Calculated properties

formula	space group	case	theory	remark	result
polar orthorhombic (Pca21) HfO₂ with Sr on 3.12% of the cation sites and compensating vacancies on 1.56% of the O sites	-	(111) film at -2% biaxial strain, one quasi-random Hf31SrO63 cell, single domain, axis 1 the long one and 3 along the polarization as counted from fluorite	LDA	not checked against measurements	piezoelectric constant e33 -2.02 C/m²; piezoelectric constant e31 -1.01 C/m²; piezoelectric constant e32 -1.67 C/m²; piezoelectric constant e15 -0.09 C/m²; piezoelectric constant e24 0.66 C/m²
2H-MoSe₂	P6₃/mmc	aluminum at an interstitial site (Alᵢ)	HSE06	a lower state may be missing; this method missed its lab check on levels	zero phonon line (electron capture at charge +2) 1.04 eV; relaxation energy (electron capture at charge +2) 0.03 eV; emission peak if radiative (electron capture at charge +2) 1.00 eV; emission width at 300 K (electron capture at charge +2) 0.10 eV